Computed values

formula & space group & case & method & remark & result & experimental value \\
\hline
tetragonal Hf$_3$Zr$_2$CN$_4$ & I4mm, no. 107 & - & r2SCAN meta-GGA & - & density of states within about 0.2 eV of the Fermi level 0.282 states/eV per atom; shear modulus (Hill average) 173.1 GPa; Young's modulus (Hill average) 426.7 GPa; elastic constant C11 485.8 GPa; elastic constant C12 192.0 GPa; elastic constant C13 122.7 GPa & - \\
Mn6BGe2 & P-62m & - & r2SCAN meta-GGA & - & volume 12.8 Å³ per atom & - \\
hexagonal Zr$_2$Se & P6$_3$/mmc, no. 194 & (11$\bar{2}$0) slab, 3.5 Å thick & HSE06 hybrid DFT & doubtful & calculated band gap 0.33 eV & - \\
trigonal HgZn$_2$S$_2$Te & P3m1, no. 156 & neutral S-on-Te antisite defect (S$_{Te}$), vs. pure elements, 24 atoms/cell & r2SCAN meta-GGA & - & formation energy -0.84 eV & - \\
tetragonal SrFeB & P4/nmm, no. 129 & - & r2SCAN meta-GGA & - & density of states within about 0.2 eV of the Fermi level 0.499 states/eV per atom; spin polarisation near the Fermi level -52.78 %; largest spin moment on one atom 1.055 μB & - \\
Cd4Se3Te & R3m & (11-20) surface, 10.9 Å film & HSE06 hybrid DFT & - & ionization potential 5.98 eV & - \\
orthorhombic nickel monosilicide & Pnma, no. 62 & (0 0 1) slab, 11.0 Å thick & r2SCAN meta-GGA & - & work function 4.51 eV & NiSi (Pnma): work function 4.82 eV \\
tetragonal Ti$_2$V$_2$Mn & I4/mmm, no. 139 & (1 1 0) slab, 6.4 Å thick & DFT (PBEsol) & - & density of states within about 0.2 eV of the Fermi level 1.595 states/eV per atom; spin polarisation near the Fermi level -17.17 %; largest spin moment on one atom 1.565 μB & - \\